Crystal & Symmetry & Case & Theory & Remark & Result \\
\hline
Pd3Se2 & R32, no. 155 & (0001) slab, 5.2 Å film & r²SCAN & - & average DOS within approximately ±0.2 eV of the Fermi level 0.997 states/eV per atom \\
YNi2Cu4 & - & film with its surfaces parallel to the (101) planes, about 8 Å thick (on the ordered crystal's own axes), with Pd for the outermost Cu & r²SCAN & doubtful & average DOS within approximately ±0.2 eV of the Fermi level 0.774 states/eV per atom \\
LaSc2Al3 & P4/mmm, no. 123 & (110) slab, 9.8 Å film & mBEEF & - & average DOS within approximately ±0.2 eV of the Fermi level 0.497 states/eV per atom \\
ordered YTe0.5Se0.5 & P63/mmc, no. 194 & (11-20) slab, 10.2 Å film & DFT-LDA & - & average DOS within approximately ±0.2 eV of the Fermi level 0.635 states/eV per atom \\
OsAl & Pm-3m & (110) surface, 6.4 Å film & EV93 & - & average DOS within approximately ±0.2 eV of the Fermi level 0.963 states/eV per atom \\
AuSb2S2 & P21/m & sheet, 1 layer & HSE & doubtful: the k-mesh, or the interpolation on it, may be too coarse & average DOS within approximately ±0.2 eV of the Fermi level 0.135 states/eV per atom \\
UTi2O6 & C2/m & (110) surface, 10.3 Å film & GGA-PBEsol & doubtful & average DOS within approximately ±0.2 eV of the Fermi level 0.739 states/eV per atom; electron spin polarization in an energy window around EF 96.97 % \\
Sr2Au2Sb & Immm, no. 71 & (010) slab, 9.9 Å film & r2SCAN+SOC & doubtful & average DOS within approximately ±0.2 eV of the Fermi level 0.394 states/eV per atom \\
ordered W0.5Mo0.5 & P4/nmm, no. 129 & - & N12 & - & average DOS within approximately ±0.2 eV of the Fermi level 0.556 states/eV per atom \\
Ta2WO6 & P42/mnm, no. 136 & (001) slab, 12.7 Å film & HSE & - & average DOS within approximately ±0.2 eV of the Fermi level 0.235 states/eV per atom \\
CoPtNiAl & R3m, no. 160 & (11-20) slab, 8.1 Å film & HSE & - & average DOS within approximately ±0.2 eV of the Fermi level 0.255 states/eV per atom; electron spin polarization in an energy window around EF -8.33 %; largest atomic spin magnetic moment 1.943 μ_B \\
Sr2CuGe2 & C2/m, no. 12 & (010) slab, 8.7 Å film & GGA-PBEsol & - & average DOS within approximately ±0.2 eV of the Fermi level 0.593 states/eV per atom \\
MgSc2Pt2 & P4/mbm, no. 127 & (100) slab, 11.2 Å film & r²SCAN & doubtful & average DOS within approximately ±0.2 eV of the Fermi level 0.756 states/eV per atom \\
NbO-type tungsten mononitride & - & (110) slab, 9.6 Å film & r2SCAN+SOC & - & average DOS within approximately ±0.2 eV of the Fermi level 0.410 states/eV per atom \\
IrSnS4 & C2/m, no. 12 & two-dimensional (2D) nanosheet, 1 layer & HSE12 & - & average DOS within approximately ±0.2 eV of the Fermi level 0.599 states/eV per atom \\
MgNi2Ga & P4/mmm, no. 123 & - & r²SCAN & - & average DOS within approximately ±0.2 eV of the Fermi level 0.550 states/eV per atom; average Fermi velocity 4.929 10⁵ m/s \\
ZrAu2 & I4/mmm & (110) surface, 12.5 Å film & optB86b-vdW & - & average DOS within approximately ±0.2 eV of the Fermi level 0.538 states/eV per atom \\
Zr4C2O & C2/m & - & r²SCAN & - & average DOS within approximately ±0.2 eV of the Fermi level 0.339 states/eV per atom \\
NbNi2Al3 & P4/mmm & (110) surface, 6.0 Å film & TM & - & average DOS within approximately ±0.2 eV of the Fermi level 0.652 states/eV per atom \\
SrZn & Pnma & (001) surface, 6.2 Å film & r2SCAN-L & doubtful & average DOS within approximately ±0.2 eV of the Fermi level 0.762 states/eV per atom \\
Ti2PdCu2 & P4/nmm, no. 129 & - & GGA-PBEsol & - & average DOS within approximately ±0.2 eV of the Fermi level 0.534 states/eV per atom; G_VRH 63.22 GPa; aggregate Young's modulus Y (VRH) 167.7 GPa; C11 196.2 GPa; C12 157.2 GPa; C13 121.7 GPa \\
LaIr2B2C & I4/mmm, no. 139 & (100) slab, 7.7 Å film & v2-sregTM & - & average DOS within approximately ±0.2 eV of the Fermi level 0.437 states/eV per atom \\
CaNbRh2 & P4/mmm & - & GGA-PBEsol & - & average DOS within approximately ±0.2 eV of the Fermi level 0.878 states/eV per atom; average Fermi velocity 2.661 10⁵ m/s \\
CoZnSn & - & film with its surfaces parallel to the (100) planes, about 10 Å thick (on the ordered crystal's own axes), with Mn for the outermost Co & GGA-PBEsol & - & average DOS within approximately ±0.2 eV of the Fermi level 0.653 states/eV per atom; electron spin polarization in an energy window around EF -8.61 %; largest atomic spin magnetic moment 3.050 μ_B \\
Ti4MnRh3 & P4/mmm & (110) surface, 10.5 Å film & r²SCAN & - & average DOS within approximately ±0.2 eV of the Fermi level 0.795 states/eV per atom \\
cesium hexabromouranate(IV) & Fm-3m, no. 225 & (111) slab, 19.1 Å film & r²SCAN & doubtful & average DOS within approximately ±0.2 eV of the Fermi level 0.377 states/eV per atom; electron spin polarization in an energy window around EF 100 % \\
Ta2Mo3S5Se5 & Cm, no. 8 & two-dimensional (2D) nanosheet, 2 layers & HSE06+D3(BJ) & - & average DOS within approximately ±0.2 eV of the Fermi level 0.285 states/eV per atom \\
Sc3Ir2Sn & P4/mmm, no. 123 & (110) slab, 8.8 Å film & HSE & - & average DOS within approximately ±0.2 eV of the Fermi level 0.516 states/eV per atom \\
HfNbCS & P-6m2, no. 187 & (11-20) slab, 5.0 Å film & r²SCAN & - & average DOS within approximately ±0.2 eV of the Fermi level 0.423 states/eV per atom \\
Ta4Cr & I4/m, no. 87 & (100) slab, 10.8 Å film & SCAN+rVV10 & - & average DOS within approximately ±0.2 eV of the Fermi level 1.100 states/eV per atom \\
Y3GeTe2 & Immm, no. 71 & - & HSE & - & average DOS within approximately ±0.2 eV of the Fermi level 0.284 states/eV per atom \\
Ti5GeSb2 & I4/mcm, no. 140 & (101) slab, 9.2 Å film & DFT-LDA & - & average DOS within approximately ±0.2 eV of the Fermi level 1.217 states/eV per atom \\